Formula & System & Functional & Remark & Result \\
\hline
GeCl4 adsorbate on NH2/NH-terminated β-Si3N4(0001) (6.0 NH2 nm⁻², 6.0 NH nm⁻²) & molecularly adsorbed at 0.67 per nm² & HSE06-D3//r2SCAN+rVV10 & not checked against measurements; a bond of the surface opens & E_ads (negative for stable adsorption) -0.75 eV \\
Si(nPr)Cl3 adsorbed on bare TiN(100) & molecularly adsorbed at 0.86 per nm² & r2SCAN+rVV10 & this method missed its lab check; at best metastable, as a reacted form is lower in r2SCAN+rVV10; a bond of the surface opens & E_ads (negative for stable adsorption) -1.91 eV \\
EtI adsorbed on amorphous Al2O3 with 7.2 OH per nm² & molecularly adsorbed at 0.90 per nm² & rev-vdW-DF2//r2SCAN+rVV10 & not checked against measurements; one small patch, and a learned potential made the glass; the surface is metastable, as it has a lower form & E_ads (negative for stable adsorption) -0.59 eV \\
2,2,6,6-tetramethyl-3,5-heptanedione (enol) adsorbed on dried amorphous SiO2, with strained, exposed Si and 1.4 free OH per nm² & coverage 0.34 per nm², intact & RPBE-D3//r2SCAN+rVV10 & the same calculation in r2SCAN+rVV10 missed its lab check; one small patch, and a learned potential made the glass; the surface is metastable, as it has a lower form & E_ads (negative for stable adsorption) -1.59 eV \\
AlI adsorbed on Al-terminated Al3Ti(110) & - & RPBE//rev-vdW-DF2 & the same calculation in rev-vdW-DF2 missed its lab check & adsorption energy (negative values indicate binding) -1.85 eV; formation energy referenced to solid Al and gas-phase HI and H2 -1.44 eV \\
SiH3N(CH3)2 adsorbed at the (011) face of IrSi with Si termination (axis convention b < a < c) & - & RPBE//rev-vdW-DF2 & the same calculation in rev-vdW-DF2 missed its lab check; a pose with a barely broken bond is lower; some starts fell apart, so it may be short-lived & adsorption energy (negative values indicate binding) -0.35 eV; ΔEf [CH4(g)/NH3(g)/SiH4(g)/H2(g) reference] 1.78 eV \\
HCl/NiAl(110) with mixed Al/Ni termination & - & RPBE//rev-vdW-DF2 & the same calculation in rev-vdW-DF2 missed its lab check & adsorption energy (negative values indicate binding) 0.00 eV \\
N* on clean Si(100) (asymmetric-dimer p(2×2) phase) & at an adsorbate coverage of 0.85 per square nanometre & ωB97M-V//r2SCAN+rVV10 & the same calculation in r2SCAN+rVV10 missed its lab check & E_ads (negative for stable adsorption) -5.13 eV; adsorption energy E_ads, with ½ E(N2) as the adsorbate reference -0.13 eV \\
atomic F adsorbed on the clean MgO(100) surface & at an adsorbate coverage of 0.71 per square nanometre & HSE06-D3//r2SCAN+rVV10 & not checked against measurements & E_ads (negative for stable adsorption) -1.37 eV; adsorption energy E_ads, with ½ E(F2) as the adsorbate reference -0.60 eV \\
Mo(NMe2)4 adsorbed on hydroxylated monoclinic HfO2(-111), with 2.3 terminal OH and 2.3 bridging OH per nm² & molecularly adsorbed at 0.76 per nm² & RPBE-D3//r2SCAN+rVV10 & not checked against measurements; its spin isn't that in which it was relaxed; not fully relaxed & E_ads (negative for stable adsorption) -1.15 eV \\
SiHBr3 adsorbed on W(110) & - & RPBE//rev-vdW-DF2 & the same calculation in rev-vdW-DF2 missed its lab check; some starts fell apart, so it may be short-lived & adsorption energy (negative values indicate binding) 0.40 eV; reaction energy to form it from the gases HBr, SiH4 and H2 -1.65 eV \\
atomic F adsorbed on Mo(110) precovered with 7.1 F per nm² & 1.12 nm² cell & RPBE//rev-vdW-DF2 & the same calculation in rev-vdW-DF2 missed its lab check on clean surfaces; the layer rearranges into a higher form than its reference, and a lower one may exist & adsorption energy (negative values indicate binding) -4.22 eV; adsorption energy penalty vs. the clean surface (positive = weaker binding) 0.39 eV \\
GaEt3 adsorbed on bare Rh(111) & molecularly adsorbed at 1.01 per nm² & r2SCAN+rVV10 & this method missed its lab check; at best metastable, as a reacted form is lower in r2SCAN+rVV10 & E_ads (negative for stable adsorption) -1.05 eV \\
H2O adsorbed on amorphous InGaZnO4 with 6.9 OH per nm² & coverage 0.86 per nm², intact & HSE06-D3//r2SCAN+rVV10 & not checked against measurements; one small patch, and a learned potential made the glass; the surface is metastable, as it has a lower form & E_ads (negative for stable adsorption) -0.95 eV \\
H2S adsorbed on bare InP(110) & coverage 0.68 per nm², intact & HSE06-D3//r2SCAN+rVV10 & the same calculation in r2SCAN+rVV10 missed its lab check & E_ads (negative for stable adsorption) -0.97 eV \\
CO/RhAl(110) with mixed Al/Rh termination & - & rev-vdW-DF2 & this method missed its lab check & adsorption energy (negative values indicate binding) -1.88 eV; reaction energy to form it from the gases CH4, H2O and H2 0.87 eV \\